DFT results

compound, space group, case, theory, remark, result
HF-mediated Si–N bond cleavage in the Si(NH₂)₃-NH₂ cluster model of SiN_x in water, -, "3 additional explicit water molecules, 1 M etchant, associative mechanism", LC-ωPBE-D3(BJ)/SMD//B3LYP-D4, this method missed its lab check; the change with temperature is unreliable; ωB97M-V's Si-N barriers are far below those from measured etch rates, "log10 of the Eyring rate per bond in s⁻¹ (80 °C, 1 mol/L of etchant) 9.6"
"ZrO₂ in the tetragonal P42/nmc structure with Mg replacing 3.12% of the cations, charge-balanced by vacancies on 1.56% of the O sites", -, "Zr₃₁MgO₆₃ SQS supercell, one configuration, matched to the polar phase's (001) plane at -1% biaxial strain, own lowest-energy orientation", HSE06 on r2SCAN+rVV10 geometries, the same calculation in r2SCAN+rVV10 missed its lab check, energy relative to the polar Pca21 film 21.1 meV per formula unit
isolated neutral F–Ir diatomic system, -, "ΔE = E_pair − ΣE_atom, lowest electronic state identified", scalar-relativistic CCSD(T), "not checked against measurements; lacks spin-orbit coupling, which matters here", interaction energy (0.8 Å apart) 175.0 eV; interaction energy (0.9 Å apart) 103.4 eV; interaction energy (1 Å apart) 60.95 eV; interaction energy (1.1 Å apart) 34.59 eV; interaction energy (1.2 Å apart) 18.19 eV; interaction energy (1.3 Å apart) 8.201 eV
(2×1)-reconstructed Si(100) surface with each dimer atom capped by a single Cl, -, "etch step (*O)(*Si)(*SiCl)SiCl + HCl(g) → (*Si)(*SiCl)SiCl2···*OH (HCl adding across the Si-O back bond; O inserted in one of its back bonds), supercell cross-section 1.18 nm²", transition-state theory on r2SCAN+rVV10, this method missed its lab check on barriers, "log10 of the rate of crossing the barrier in s⁻¹ (from the gas at 1 Torr, per free site, 25 °C) -18.0; log10 of the rate of crossing the barrier in s⁻¹ (from the gas at 1 Torr, per free site, 250 °C) -9.2; log10 of the rate of crossing the barrier in s⁻¹ (from the gas at 1 Torr, per free site, 600 °C) -4.4; log10 of the rate constant of crossing the barrier in s⁻¹ (from the adsorbed state, 25 °C) -11.6"
α-quartz SiO₂, #154, "Irᵢ defect, charge +1, spin 1, about C2 symmetry, nucleus: Si with 4 O at 1.59 to 1.67 Å, 2.87 Å from the atom with the most spin, mean of 2 alike", DD-PBE0 on HSE06 geometries, -, net spin on the atom (in its Voronoi cell) -0.001 electrons
gas-phase dissociative electron attachment e⁻ + InMe3(thf) → InMe2(thf)⁻ (as loosely held pieces) + CH3, -, thf: tetrahydrofuran, B2GP-PLYP-D3(BJ)//ωB97X-D3(BJ), not checked against measurements, thermochemical threshold energy at 0 K 1.76 eV
reaction Ta((CH3)3CN)(N(CH3)2)3* → Ta((CH3)3CN)(N(CH3)2)2* + N(CH3)2* on Al-terminated Al3Ta(110), -, -, optB88-vdW//rev-vdW-DF2, this method puts whole depositions too far uphill, reaction energy (each species adsorbed separately) -0.63 eV
the reaction SiFI2* → SiI2* + F* on Si-terminated TaSi2(10-12), -, -, optB88-vdW//rev-vdW-DF2, the same calculation in rev-vdW-DF2 missed its lab check, activation barrier from the adsorbed reactant 0.58 eV
zircon-type HfSiO₄, -, "V_Si defect, charge -2, spin 1, about C2 symmetry, nucleus: Hf with 8 O at 2.05 to 2.27 Å, 2.05 Å from the atom with the most spin, mean of 2 alike", DD-PBE0 on HSE06 geometries, this charge is never the stable one; the isotropic part lacks core polarization, isotropic ¹⁷⁷Hf hyperfine coupling a -4.18 MHz; axial ¹⁷⁷Hf hyperfine coupling b (A∥ = a + 2b) 1.35 MHz
"zinc- and zirconium-codoped wurtzite AlN, with 16.7% and 16.7% of cation sites occupied, respectively", -, "(0001) film, equibiaxial strain +3%, one SQS realization (Al₃₂Zn₈Zr₈N₄₈), single polarization domain", r2SCAN+rVV10, not checked against measurements, elastic constant C11 282 GPa; elastic constant C12 117 GPa; elastic constant C13 116 GPa; elastic constant C33 205 GPa; elastic constant C44 107 GPa
an isolated pair of neutral Ag and Cs atoms, -, "lowest electronic state found, head-on collision, by centre-of-mass energy", scalar-relativistic CCSD(T), not checked against measurements, distance of closest approach (at 1000 eV) 0.732 Å; distance of closest approach (at 3000 eV) 0.528 Å
gaseous OsS2, -, name: osmium disulfide, ωB97M-V//ωB97X-D3(BJ), "not checked against measurements; not a one-electron transition, so may not be a spectrum's first strong band", anion vertical detachment energy 3.32 eV
Si–H bond scission by HCl(aq) in the SiH(SiH₃)₂–H cluster model of Si, -, "adduct-free direct pathway, 1 M etchant as a preformed complex, 3 added explicit waters", PBE0-D3(BJ)/SMD//B3LYP-D4, this method missed its lab check; the change with temperature is unreliable, "log10 of the Eyring rate per bond in s⁻¹ (80 °C, 1 mol/L of preassociated etchant) -3.3"
gaseous c-C5HF7⁺, -, "doublet, cation of: 1,3,3,4,4,5,5-heptafluorocyclopentene", ωB97X-D3(BJ), -, shortest C-C bond length 1.417 Å; longest C-C bond length 1.570 Å; C-H bond length 1.098 Å; shortest C-F bond length 1.263 Å; longest C-F bond length 1.341 Å
amorphous Ga₂O₃, -, "Ga atom (bonded to 5 O at 1.91 to 2.09 Å), sample 1, generated by quenching, no defect introduced", LAK on r2SCAN geometries, such values missed their lab check; a learned potential made the glass, quadrupole coupling C_Q of ⁷¹Ga -19.0 MHz
WN, #221, "V_N–F complex, F adjacent to 4 W and 8 N", r2SCAN, -, shortest F-W distance 2.23 Å; shortest F-N distance 2.88 Å; distance of F from the nearest ideal N site (a vacated one) 0.00 Å